Computed values

## bare wurtzite ZnO(10-10), ordered monolayer of the phosphonic acid C4H11O3P (R-PO(OH)2 → RPO3H* + H*, R = butyl, H* on a surface anion), 2.98 molecules per nm², 1 per cell
rev-vdW-DF2 results
remark: not checked against measurements
reaction energy per molecule (from the uncoated surface and the gas, negative if favourable): -3.53 eV
reaction energy per area (from the uncoated surface and the gas, negative if favourable): -10.5 eV/nm²

## amorphous TiO2 with 4.1 OH per nm², reaction HfCl4 → HfCl3* + Cl*, 1.46 nm² cell
HSE06-D3(BJ)//r²SCAN+rVV10 results
remark: not checked against measurements; one patch of a glass that a learned potential made; other bonds change too
reaction energy (from the separated reactants to the adsorbed products): -1.84 eV

## N(CH₃)₃(ads) → CH₃N(CH₂)CH₃(ads) + H(ads) on Al-terminated γ-TiAl(110)
r²SCAN+rVV10//rev-vdW-DF2 results
remark: the same calculation in rev-vdW-DF2 missed its lab check; the slab's lower magnetic state isn't used
activation barrier from the adsorbed reactant: 1.67 eV
energy of the transition state relative to the gas-phase reactant: 0.52 eV

## quartz (SiO₂) [#154], B replacing Si complexed with the F interstitial (B_Si–Fᵢ), charge -1, C1 symmetry, local vibrational mode: the 3rd highest of 4, in a phonon gap
r2SCAN results
remark: its lab check passed, but had no case like this
isotope shift of the harmonic wavenumber (¹⁰B in place of ¹¹B at the defect's B): 7.7 cm-1

## elementary step H₂O* + I* → HI* + OH* on Co(0001)
RPBE//rev-vdW-DF2 results
activation barrier from the separately adsorbed reactants: 1.80 eV

## amorphous InGaZnO4 of low density (4.75 g/cm³), In atom (neighbours O at 2.03, 2.12 and 2.17 Å; H at 1.71 Å; nearest metal Zn at 3.03 Å; 1.71 Å from the defect) at an O vacancy holding two H (charge 0; as two H on metals; the missing O was bonded to 2 In and 1 Zn; nearest metals In at 2.1 Å, In at 2.5 Å, Zn at 2.5 Å, Zn at 2.6 Å and Zn at 3.7 Å)
r2SCAN results
remark: such values missed their lab check, which had only other elements; a learned potential made the glass
quadrupole coupling C_Q of ¹¹⁵In: -456 MHz
field-gradient asymmetry η: 0.14

## SnNiSc [#62], relaxed using the r2SCAN functional, b the shortest axis and c the longest
r²SCAN with spin–orbit coupling + Boltzmann transport with a constant relaxation time results
remark: the same calculation in r2SCAN missed its lab check on Hall coefficients for a constant mean free path; so anisotropic that a polycrystal's value can lie far from the mean
ordinary weak-field Hall coefficient at 295 K (negative if electron-like) (field along a): 7.55 ×10⁻¹⁰ m³/C
ordinary weak-field Hall coefficient at 295 K (negative if electron-like) (field along b): 1.04 ×10⁻¹⁰ m³/C
ordinary weak-field Hall coefficient at 295 K (negative if electron-like) (field along c): 2.29 ×10⁻¹⁰ m³/C
ordinary weak-field Hall coefficient at 295 K (negative if electron-like) (averaged over directions): 3.63 ×10⁻¹⁰ m³/C

## α-Al₂O₃ [#167], Fe replacing Al (Fe_Al), charge +2, spin 3/2, about C3 symmetry, nucleus: Al with 6 O at 1.82 to 2.03 Å, 2.84 Å from the atom with the most spin, mean of 3 alike
PBEsol on HSE06 geometries results
remark: the isotropic part lacks core polarization
isotropic ²⁷Al hyperfine coupling a: 3.25 MHz
axial ²⁷Al hyperfine coupling b (A∥ = a + 2b): 1.05 MHz

## β-Si3N4 [P63/m], C on Si's site next to O on N's site, charge -2, spin 1/2, on the N site with 3 Si at a mean 1.74 Å, about C1 symmetry, nucleus: Si with 4 N at 1.74 to 1.76 Å, 2.92 Å from the atom with the most spin
DD-PBE0 on HSE06 geometries results
remark: the isotropic part lacks core polarization
isotropic ²⁹Si hyperfine coupling a: -33.5 MHz
axial ²⁹Si hyperfine coupling b (A∥ = a + 2b): -2.78 MHz

## the gas-phase dissociative ionization e⁻ + WF3(NH2) → WF2(NH2) + F⁺ + 2 e⁻
PBE0-D3(BJ)//ωB97X-D3(BJ) results
remark: not checked against measurements; a ground state's spin is unsure
thermochemical threshold energy at 0 K: 22.49 eV

## diamond cubic Si [Fd-3m], S on Si's site next to interstitial O, charge +1, spin 1/2, about C1 symmetry, nucleus: Si with 4 Si at 2.35 to 2.36 Å, 3.64 Å from the atom with the most spin
PBEsol on HSE06 geometries results
remark: the isotropic part lacks core polarization
isotropic ²⁹Si hyperfine coupling a: -23.4 MHz
axial ²⁹Si hyperfine coupling b (A∥ = a + 2b): -2.16 MHz

## ion-pair production in the gas phase (e + NiHCl → NiCl⁺ + H⁻ + e)
PBE0-D3(BJ)//ωB97X-D3(BJ) results
remark: not checked against measurements
thermochemical threshold energy at 0 K: 10.87 eV

## gas-phase dissociative ionization e⁻ + CuCl(PMe3) → Cu(PMe3)⁺ + Cl + 2 e⁻
r²SCAN-D4//ωB97X-D3(BJ) results
remark: not checked against measurements
thermochemical threshold energy at 0 K: 10.51 eV

## homogeneous gas reaction in which Ru(CH₂CHCH₂)₂ oxidatively adds H₂ to afford RuH₂(CH₂CHCH₂)₂
transition-state theory with Eckart tunneling on ωB97M-V//ωB97X-D3(BJ) results
remark: this method missed its lab check on rates; in ωB97M-V at 300 °C it's limited by collisions, so only an upper bound; overstated, as the saddle lies below the reactants; may be far slower at low pressure
log10 of the reaction probability per collision (100 °C, high-pressure limit): 0.0
log10 of the reaction probability per collision (200 °C, high-pressure limit): 0.0
log10 of the reaction probability per collision (300 °C, high-pressure limit): 0.0
log10 of the reaction probability per collision (400 °C, high-pressure limit): 0.0

## clean monoclinic HfO₂(1̄11) surface, one impact of a neutral 50 eV Ar atom, incident along the normal, on a line that passes 0.83 Å from O 1.0 Å below the top and 1.46 Å from Hf 1.5 Å below the top, slab at 0 K
PBEsol on r²SCAN geometries results
remark: not checked against measurements; one trajectory, not a mean
lasting energy change (of the relaxed slab and whatever left it, at rest, over the untouched slab and the free projectile): 0.96 eV

## 4H-SiC [P63mc], C on Si's site next to F on C's site, in its lowest form at each charge
HSE06 results
remark: a charge isn't stable at this strain; not checked against measurements
change in formation energy at -2% biaxial strain in the (001) plane (charge +1, Fermi level at the valence band top): -42 meV

## Ru(0001)-(2×2) with 0.25 ML of O in hcp sites, Si atom (bonded to 2 N and 2 C) of intact adsorbed SiMe2(NMe2)2, coverage 0.99 × 10¹⁴ cm⁻²
r²SCAN ΔSCF on r²SCAN+rVV10 geometries results
remark: not checked against measurements
initial-state part of the Si 2p3/2 shift (relative to Si bonded to 2 N and 2 C in gaseous SiMe2(NMe2)2, after adding the adsorbate-free surface's work function): 1.87 eV

## wurtzite GaN [P63mc], W on Ga's site, net spin 0 μB at charge +3 and 1 μB at charge +2
HISS results
remark: such values missed their lab check
relaxation energy (charge +3, from the geometry of charge +2): 0.74 eV
Huang Rhys factor (charge +3, from the geometry of charge +2): 14
effective phonon energy (charge +3, along the +3/+2 configuration coordinate): 49 meV
relaxation energy (charge +2, from the geometry of charge +3): 0.72 eV
Huang Rhys factor (charge +2, from the geometry of charge +3): 14
effective phonon energy (charge +2, along the +3/+2 configuration coordinate): 48 meV

## Ti substituting for one Al atom at a depth of 4.1 Å in Al/Co-terminated CoAl(110)
rev-vdW-DF2 results
remark: this method missed its lab check on pure metals
substitution energy (Ti taken from solid Ti, Al returned to solid Al): -0.07 eV

## gaseous InMe(dmp), name: (3-dimethylaminopropyl)(methyl)indium
ωB97X-D3(BJ) results
Hirshfeld charge on the In atom: 0.24 e
Hirshfeld charge on the methyl ligand: -0.23 e
Hirshfeld charge on the 3-dimethylaminopropyl ligand: -0.01 e
Hirshfeld spin population on the In atom: 0.71
Hirshfeld spin population on the methyl ligand: 0.12
Hirshfeld spin population on the 3-dimethylaminopropyl ligand: 0.17

## gas-phase dissociation SiH3CH2SiH2Me → SiH2Me + CH2SiH3, parent molecule: 1,3-disilabutane
B2GP-PLYP-D3(BJ)//ωB97X-D3(BJ) results
remark: not checked against measurements
bond dissociation energy at 0 K: 3.74 eV

## hydroxylated monoclinic ZrO2(-111), with 4.5 bridging OH per nm², carrying the product of O-H* + RuCp2 → O-Ru(C5H5)* + CpH, reaction Ru(C5H5)* + H2 → RuH(C5H5)* + H* (with that H on an atom that held the fragment), slab cell with a surface area of 1.33 nm²
rev-vdW-DF2//r²SCAN+rVV10 results
remark: not checked against measurements; the precursor's own reaction is doubtful
reaction energy (from the separated reactants to the adsorbed products): -0.45 eV

## wurtzite AlN with 16.7% Dy on the cation sublattice, zero external stress, random alloy modelled by one Al₄₀Dy₈N₄₈ SQS
HSE06 on r²SCAN+rVV10 geometries results
remark: this method missed its lab check; 4f levels left out
calculated band gap (counting any defect levels): 4.61 eV

## ligand redistribution MoO₂I₂(g) + Si₂H₆(g) → MoH(O)₂I(g) + SiH₃SiH₂I(g)
transition-state theory with Eckart tunneling on CCSD(T)//ωB97X-D3(BJ) results
remark: not checked against measurements; its basis overbinds saddles with such heavy atoms, so the barrier is probably too low
log10 of the rate constant in cm³ molecule⁻¹ s⁻¹ (100 °C, high-pressure limit): -30.4
log10 of the rate constant in cm³ molecule⁻¹ s⁻¹ (200 °C, high-pressure limit): -27.0
log10 of the rate constant in cm³ molecule⁻¹ s⁻¹ (300 °C, high-pressure limit): -24.8
log10 of the rate constant in cm³ molecule⁻¹ s⁻¹ (400 °C, high-pressure limit): -23.3